Calculated properties

| compound | symmetry | system | functional | result |
|---|---|---|---|---|
| vaesite (NiS2) | - | (110) face, slab thickness = 7.8 Å | r2SCAN | workfunction 5.21 eV |
| monoclinic SnCuAg2 | P21/m, monoclinic | (010) face, slab thickness = 9.1 Å | rev-vdW-DF2 | workfunction 4.61 eV |
| 2H-WTe2 | P63/mmc | sheet, 2 layers | LDA | conduction band minimum below the vacuum level 3.88 eV |
| cubic Ta3ZrC4 | Pm-3m, cubic | point defect V_{C} (q = 0) (next to 6 Ta), 32-atom host supercell, chemical potentials taken from the elemental phases | PBEsol | E_f 0.28 eV |